DFT results

At the DFT-r2SCAN level, Si3Y4 (I-43d, no. 220) shows a volume per atom of 24.3 A^3/atom.